| crystal | functional | work of separation W_sep [J m-2] | minimum atom–atom distance between film and substrate [Å] | work function of the film minus that of the substrate [eV] |
|---|---|---|---|---|
| I4/mcm TiSb2(110) on P6/mmm BaAg5(10-10) | r²SCAN+rVV10 | 1.75 | 2.74 | 0.76 |